Simulation summary

Calculations on C4H3BF2LiNO4 (Pnma) with r2SCAN+rVV10 yield a modulus of rigidity of 7.0 GPa, a Young's modulus of 18.4 GPa, a Poisson's ratio ν of 0.32, a density of 1.76 g/cm³, a modulus of hydrostatic compression of 16.4 GPa and a universal anisotropy index (5G_V/G_R + K_V/K_R − 6) of 1.2.